Crystal & Symmetry & System & Theory & Remark & Substitution energy [eV] \\
\hline
Fe₈ScTi₃ & R3m & Fe-site Mo (site 1 of 4), 1 out of 24 & r2SCAN & doubtful & 1.09 \\
K2ScBiTe4 & P2/m & Pb substituting for Bi, 1 in 4 & LDA & doubtful: it includes the strain energy of another functional's geometry & 0.46 \\
2H-WTe2 & P63/mmc & Pt substituting for W, 1 in 8 & PBEsol & doubtful: it includes the strain energy of another functional's geometry & 0.86 \\
L12 Co₃Ta & Pm3̄m & Ta-site Ru, 1 out of 8 & r2SCAN & - & 2.31 \\
Pb₄SeTe₃ & Pmmm & Pb-site Sb (site 2 of 3), 1 out of 16 & optB88-vdW & doubtful & 1.27 \\
Al₃Ru₂ & I4/mmm & Ru-site Cr, 1 out of 10 & LDA & doubtful: it includes the strain energy of another functional's geometry & 1.87 \\
N₂Zr₃ & C2/m & Zr-site Hf (site 1 of 2), 1 out of 21 & r2SCAN+SOC & - & 0.18 \\
monoclinic GaTe & C2/m & Sn substituting for Te (site 3 of 3), 1 in 18 & r2SCAN+D3(BJ) & doubtful & 2.39 \\
PSU & P4/nmm & S-site As, 1 out of 8 & LDA & - & 1.83 \\
Ir₃La₂Si₄Ti & C222 & Si-site Zn (site 2 of 3), 1 out of 12 & r2SCAN & - & 1.17 \\
L12-ordered CoPt₃ & - & Pt-site Au, 1 out of 24 & rVV10 & doubtful: it includes the strain energy of another functional's geometry & 0.56 \\
AlMoW₂ & P4₂/mmc & Al-site In, 1 out of 8 & PET-OMAD-S (machine-learned potential) & - & 1.77 \\
GeSc₂Te & P6₃/mmc & Ge-site Sb, 1 out of 8 & PET-MAD-S 1.6 (machine-learned potential) & - & -0.67 \\
Hf₃Rh₂Zr & P4mm & Zr-site Nb, 1 out of 4 & r2SCAN & - & 0.36 \\
Ga2Al2NP3 & Pm & Sn substituting for Al (site 1 of 4), 1 in 8 & r2SCAN+SOC & - & 2.42 \\
BiNbO4 & P-1 & Zn substituting for Bi (6-fold site), 1 in 4 & r2SCAN & - & 1.43 \\
AlC₂W & P3m1 & C-site N (next to 1 Al and 3 W), 1 out of 18 & rMS-RPBEl & doubtful: it includes the strain energy of another functional's geometry & -0.97 \\
Ta₃W₁₃ & Amm2 & Ta-site Nb (next to 2 Ta and 6 W), 1 out of 6 & MACE-MPA-0 (machine-learned potential) & - & 0.11 \\
InNa₃P₂ & P2₁/c & In-site Sn (site 1 of 2), 1 out of 8 & PET-OMAD-S (machine-learned potential) & - & 0.34 \\
HPd₃Tl & Pm3̄m & Tl-site Ge, 1 out of 7 & r2SCAN & - & 0.10 \\
GaSbSn₂ & I4̄2d & Ga-site Pb, 1 out of 8 & rev-vdW-DF2 & doubtful: it includes the strain energy of another functional's geometry & 0.56 \\
AgAl₄CuPt₂ & Pmm2 & Al-site Ge (site 4 of 4), 1 out of 16 & PBEsol & - & 1.05 \\
CS₃Te₃Y₈ & R3̄m & S-site Se, 1 out of 6 & HSE06 & - & 0.54 \\
IrSnSe4 & C2/m & S substituting for Se (next to 1 Ir and 2 Sn), 1 in 24 & optB88-vdW & doubtful: it includes the strain energy of another functional's geometry & -0.32 \\
CuGePSe & R3m & Se-site Sb, 1 out of 13 & r2SCAN+SOC & doubtful: it includes the strain energy of another functional's geometry & 1.63 \\
HfS₂Se₂Sn & P3m1 & Se-site Br (site 2 of 4), 1 out of 16 & r2SCAN+D3(BJ) & - & -0.33 \\
As₂Sn₂Te₅ & P3̄m1 & Te-site Bi (next to 3 As), 1 out of 20 & vdW-DF3-opt1 & doubtful: it includes the strain energy of another functional's geometry & -0.15 \\
Ba₂Sb₄Sn₂Sr & C2/m & Sb-site Ge (7-fold site), 1 out of 16 & LDA & doubtful: it includes the strain energy of another functional's geometry & 0.14 \\
YRh4B4 & P42/nmc & N substituting for B, 1 in 16 & MS-B86bl & doubtful: it includes the strain energy of another functional's geometry & 1.97 \\
L12 Cu₃Pd & Pm3̄m & Pd-site Ge, 1 out of 8 & MACE-MPA-0 (machine-learned potential) & - & 0.37 \\
As₃SiTi₂ & P4̄m2 & Ti-site Ta, 1 out of 8 & rSCAN & doubtful: it includes the strain energy of another functional's geometry & 0.62 \\
Li₄Pt₃Si & R32 & Si-site As, 1 out of 4 & MS0 & doubtful: it includes the strain energy of another functional's geometry & 0.62 \\